First-principles data

the product complex of the gas-phase protolysis Al(N(CH3)2)3 + PH3 → Al(N(CH3)2)2(PH2) + HN(CH3)2, singlet
functional: r2SCAN-D4//ωB97X-D3(BJ)
remark: not checked against measurements
enthalpy at 298 K relative to the separated reactants: -72.6 kJ/mol

product complex for the gas-phase protonolysis reaction Ni(CH2CHCH2)2 + PH3 → Ni(CH2CHCH2)(PH2) + CH3CHCH2, singlet
functional: ωB97M-V//ωB97X-D3(BJ)
remark: not checked against measurements
enthalpy at 298 K relative to the separated reactants: -46.8 kJ/mol

the product complex of the gas-phase protolysis Rh(MeCp)(chd) + HI → Rh(chd)I + MeCpH, singlet; MeCpH: 1-methylcyclopentadiene, chd: 1,3-cyclohexadiene
functional: PW6B95-D3(BJ)//ωB97X-D3(BJ)
remark: not checked against measurements
enthalpy at 298 K relative to the separated reactants: -47.1 kJ/mol

an intermediate of the gas-phase insertion Ga(CH3)3 + SiHCl → Ga(SiHClCH3)(CH3)2, singlet, whose only reacting bonds are the old Ga-C and the new Si-C, off the path
functional: PBE0-D3(BJ)//ωB97X-D3(BJ)
remark: not checked against measurements
enthalpy at 298 K relative to the separated reactants: -86.2 kJ/mol